Computed values

Within HSE06, C_i near SiO2 on polar-face 4H-SiC (model 3) (1.9 Å into the 4H-SiC from interface 1, the Si face, (0001), of 4H-SiC against SiO2, bonded to 1 C + 2 Si at charge +2, bonded to 4 Si at charge -2) (remark: one site in one model; its depth differs with its charge; this method missed its lab check) is found to have a vertical +2-to-+1 level measured from the valence band maximum of 4H-SiC of 1.13 eV, an E(q = +1, geometry of q = +2) − E(q = +1, relaxed geometry) of 0.51 eV, a vertical +1-to-+2 level measured from the valence band maximum of 4H-SiC of 0.14 eV, an E(q = +2, geometry of q = +1) − E(q = +2, relaxed geometry) of 0.49 eV and a 1D configuration coordinate offset ΔQ, charge states +2/+1 of 1.0 amu^½ Å.